We ran PBEsol on r2SCAN+rVV10 geometries on an antipolar Pbca HfO2 (001) slab in vacuum (6 cation layers) (indexed on a 10.0 × 5.2 × 5.0 Å cell, bare, doped with 2 N for O and 1 O vacancy per 52 Å² cell, dopants in the second cation layer) (remark: not checked against measurements; includes a move of the O vacancy to the surface) and found that its N solution energy E_sol (NH3 as source, H2O as by-product) is 2.361 eV per N and its ΔE_vac(doped) − ΔE_vac(undoped) with ΔE_vac taken as dopant-side face minus far face is -0.09 eV. When a free-standing (0001) film of 6 cation layers cut from hexagonal (P-3m1) La2O3 (indexed on a 3.9 × 3.9 × 6.1 Å cell, 2×2 cell, bare, doped with 2 N for O and 1 O vacancy per 53 Å² cell, dopants in the outermost cation layer) is calculated with r2SCAN+rVV10 (remark: not checked against measurements), the N solution energy E_sol (NH3 as source, H2O as by-product) is 3.726 eV per N and the ΔE_vac(doped) − ΔE_vac(undoped) with ΔE_vac taken as dopant-side face minus far face is -0.27 eV. When a free-standing (110) film of 6 cation layers cut from rutile (P42/mnm) SnO2 (2×1 cell, bare, doped with 2 N for O and 1 O vacancy per 43 Å² cell, dopants in the outermost cation layer) is calculated with LDA on r2SCAN+rVV10 geometries (remark: not checked against measurements), the N solution energy E_sol (NH3 as source, H2O as by-product) is 1.703 eV per N and the ΔE_vac(doped) − ΔE_vac(undoped) with ΔE_vac taken as dopant-side face minus far face is -0.48 eV. We ran one-shot HSE06 on r2SCAN+rVV10 orbitals and geometries on an unsupported 6-cation-layer Hf0.5Zr0.5O2 (-111) slab cleaved from the monoclinic P21/c phase (Hf and Zr in alternate planes, bare, doped with 1 N for O and 1 F for O per 44 Å² cell, dopants in the middle layers) (remark: not checked against measurements) and found that its N dopant solution energy vs. HF and NH3 taken in and H2O expelled is 1.580 eV per N. When C2/m β-Ga2O3 as a free-standing (100) film of 6 cation layers (indexed on a 12.2 × 3.0 × 5.8 Å cell, 2×1 cell, bare, doped with 2 N for O and 1 O vacancy per 35 Å² cell, dopants in the second cation layer) is calculated with PBEsol on r2SCAN+rVV10 geometries (remark: not checked against measurements), the N solution energy E_sol (NH3 as source, H2O as by-product) is 2.255 eV per N and the ΔE_vac(doped) − ΔE_vac(undoped) with ΔE_vac taken as dopant-side face minus far face is -1.11 eV.